compound; symmetry; theory; remark; result
Rb2PbSb2; Ibam, #72; PBEsol; doubtful: the gap is so narrow that the bands may be inverted; direction-averaged hole mass mh (harmonic mean) 0.783 m0
ZrAuGa; F-43m, #216; PBEsol; doubtful; direction-averaged hole mass mh (harmonic mean) 0.272 m0
InB4PSb4; I-4, #82; r2SCAN; -; direction-averaged hole mass mh (harmonic mean) 0.219 m0
Cs2SeF2Br4; I4/mmm, #139; r2SCAN; -; "direction-averaged hole mass mh (harmonic mean) 1.440 m0; highest Γ-point phonon frequency of the simulation cell 449.3 cm⁻¹"
In5AlAs3P3; P3m1, #156; r²SCAN+rVV10; -; direction-averaged hole mass mh (harmonic mean) 0.138 m0
RbYTe2; R3m, #160; TASK; -; direction-averaged hole mass mh (harmonic mean) 0.513 m0
CsBiIn2Br6; R3, #146; PBEsol; -; "direction-averaged hole mass mh (harmonic mean) 0.761 m0; elastic modulus C11 12.76 GPa; elastic modulus C12 12.09 GPa; elastic modulus C13 11.49 GPa; elastic modulus C33 17.39 GPa; elastic modulus C44 4.71 GPa"
GdCuO2; P63/mmc, #194; r2SCAN; doubtful; direction-averaged hole mass mh (harmonic mean) 1.366 m0